DFT results

| compound | space group | system | theory | shortest Mg–S bond length, q = +2 [angstrom] |
|---|---|---|---|---|
| Zn4SeS3 | P-43m | Mg_i center, an ordered alloy | r2SCAN | 2.63 |